DFT results

amorphous mixed oxide of indium, gallium and zinc in the atomic proportions 3:1:2, O atom (bonded to 3 In and 1 Ga; 2.59 Å from the defect) at an O vacancy holding one H (charge -1; as H on metal; the missing O was bonded to 4 In; nearest metals In at 1.9 Å, In at 2.0 Å, In at 2.3 Å, In at 2.3 Å and Ga at 3.5 Å) | r2SCAN (remark: such values missed their lab check; a learned potential made the glass; metals trap two of the electrons, and in HSE06 such forms are almost never as stable as charge +1) | ¹⁷O C_Q -2.48 MHz | quadrupole asymmetry parameter η 0.67